Q: What does r2SCAN+rVV10 give for the reaction O-Hf(OiPr)3* + H2O → O-Hf(OH)(OiPr)2* + iPrOH (co-reactant's ligand exchange; following O-H* + Hf(OiPr)4 → O-Hf(OiPr)3* + iPrOH; the grafted Hf is bonded to one O and one OH of the surface) on α-cristobalite SiO2(101) with single silanols (one OH per surface Si) at 4.9 per nm² (1.63 nm² cell) (remark: this method missed its lab check on barriers; the reference surface relaxed to a lower form)?
A: The activation energy with respect to the adsorbed reactant is 0.43 eV, the apparent activation energy (TS relative to the separated reactants) is -0.47 eV, the energy barrier of the reverse surface reaction, from adsorbed products is 0.25 eV and the E_a,overall incl. desorption (largest energy increase from any state to a later one) is 1.06 eV.